First-principles data

compound & space group & case & method & remark & formation enthalpy [eV atom⁻¹] & measured \\
\hline
CdMgSeTe & P4/mmm, no. 123 & - & r2SCAN & doubtful: it includes the strain energy of another functional's geometry & -0.81 & - \\
MgZnSn$_2$O$_6$ & R3, no. 146 & - & SevenNet-0 (machine-learned potential) & - & -1.84 & - \\
D03 Mn$_3$Ge & - & - & r2SCAN & doubtful & 0.02 & - \\
MgIn$_3$ & Pm$\bar{3}$m, no. 221 & - & PET-OMat-S (machine-learned potential) & - & -0.06 & - \\
GeO2 & Ima2 & - & PBEsol & - & -1.68 & GeO2 (phase not stated): formation enthalpy -580 kJ/mol (298 K) \\
CdZnNI & R3m, no. 160 & - & PBEsol & doubtful: it includes the strain energy of another functional's geometry & 0.14 & - \\
Cs$_2$MnS$_2$ & Ibam, no. 72 & - & PET-OMat-S (machine-learned potential) & - & -0.99 & - \\
GeIn$_3$SbSe$_7$ & P3m1, no. 156 & - & rev-vdW-DF2 & - & -0.41 & - \\
HoCo5Si & #194 & - & PBE & - & -0.22 & - \\
PtNiGeSi & Pmn21 & - & r2SCAN & doubtful: it includes the strain energy of another functional's geometry & -0.46 & - \\
B$_3$P$_2$N & Cmc2$_1$, no. 36 & - & LDA & doubtful: it includes the strain energy of another functional's geometry & -0.55 & - \\
Ba$_2$LaTaO$_6$ & R$\bar{3}$, no. 148 & - & PW91 & - & -3.34 & - \\
zinc germanium nitride & Ima2, no. 46 & - & LDA & doubtful: it includes the strain energy of another functional's geometry & -0.09 & - \\
O3-sodium cobalt oxide & - & - & vdW-DF-cx & doubtful: it includes the strain energy of another functional's geometry & -1.51 & - \\
TiFe$_3$ & P4/mmm, no. 123 & - & LAK & doubtful: it includes the strain energy of another functional's geometry & 0.03 & - \\
Al$_3$P$_2$As & Imm2, no. 44 & - & PBEsol & - & -0.52 & - \\
LiPbH$_3$ & Pm$\bar{3}$m, no. 221 & - & LAK & - & 0.12 & - \\
VMoN$_2$ & Pmm2, no. 25 & - & MACE-MPA-0 (machine-learned potential) & - & -0.68 & - \\
TaHf$_2$N$_3$ & P$\bar{6}$m2, no. 187 & - & PET-OMat-S (machine-learned potential) & - & -1.37 & - \\
HfTaNiSi$_2$ & I$\bar{4}$m2, no. 119 & - & PBEsol & - & -0.42 & - \\
Sn$_2$GeSiO$_8$ & Cmm2, no. 35 & - & PBE & doubtful: it includes the strain energy of another functional's geometry & -1.79 & - \\
CaCu$_5$ & P6/mmm, no. 191 & - & PBEsol & - & -0.09 & - \\
HfNbVWO8 & Pmmm & - & r2SCAN & doubtful: it includes the strain energy of another functional's geometry & -2.73 & - \\
In$_5$AlN$_6$ & P$\bar{4}$m2, no. 115 & - & PBE+D3(BJ) & doubtful: it includes the strain energy of another functional's geometry & -0.19 & - \\
RbAgF$_3$ & Pm$\bar{3}$m, no. 221 & started as I4/mcm & r2SCAN & - & -2.07 & - \\
HfWO4 & Cmmm & - & PBEsol & - & -2.60 & - \\
NbReS3Se & P3m1 & - & LDA & doubtful: it includes the strain energy of another functional's geometry & -0.76 & - \\
PbTaTe$_3$ & P6$_3$/mmc, no. 194 & - & PET-OMat-S (machine-learned potential) & - & -0.10 & - \\
MgEr$_4$Co & F$\bar{4}$3m, no. 216 & - & PBE & - & -0.16 & - \\
RuCoGeAl & P4mm, no. 99 & - & optB88-vdW & doubtful: it includes the strain energy of another functional's geometry & -0.32 & - \\
Ga$_3$As$_2$Sb & P2/m, no. 10 & - & PBEsol & - & 0.00 & - \\
silver chromium disulfide & C2/m, no. 12 & - & MACE-MPA-0 (machine-learned potential) & doubtful & -0.49 & - \\